According to DFT-r2SCAN, 211 MAX phase Ti2AlC has a N(E) within ~0.2 eV of E_F of 0.321 states/eV per atom.
At the MACE-MPA-0 (machine-learned potential) level, Zr2TiSiO8 (Cmmm) shows a V/N of 11 Å3/atom.
At the GFN1-xTB (tight binding) level, lonsdaleite-type elemental tin shows a Hill-averaged shear modulus G_H of 21.08 GPa, a Hill Young's modulus E_H of 56.38 GPa, an elastic stiffness c11 of 89.00 GPa, an elastic stiffness c12 of 47.24 GPa, an elastic stiffness c13 of 37.62 GPa and an elastic stiffness c33 of 97.43 GPa. In experiments on Sn (β, I41/amd), the shear modulus is 18.4 GPa (293 K) and the Young's modulus is 50 GPa (298 K).
At the HSE06@PBE level, cubic perovskite potassium trifluoromagnesate (Pm-3m) (biaxial ε_∥ = -1%, (110) plane) shows a theoretical electronic band gap of 9.3 eV.
According to GFN1-xTB (tight binding), InGaPAs (R3m) (ε = +1.5% along [0001], all other strain components zero) has a lowest ω_opt(Γ) (< 0 if imaginary) of 38.75 cm⁻¹.
At the PET-OMat-S (machine-learned potential) level, GeSiS2Se2 (C2) (-0.5% [001] uniaxial strain) (remark: doubtful: it relaxed to a cell whose proportions differ from the given one's by over 8%) shows an E_strain of 0.069 meV atom⁻¹ and a uniaxial stress (+ tensile, − compressive) of -0.144 GPa.
At the DFT-PBEsol level, Ti2VPtAl4 (Pmmm) (at 4 gigapascals) shows a N(E) within ~0.2 eV of E_F of 0.755 states/eV per atom, a spin polarization ratio near the Fermi energy of 35.35 % and a largest single-site spin moment (m_max) of 0.791 μ_B.
At the DFT-PBE level, LiI (P63mc) shows a formation energy from the elements of -1.5 eV/atom. In experiments on LiI (Fm-3m), the formation enthalpy is -271.26 kJ/mol, or -1.4057 eV/atom (298 K).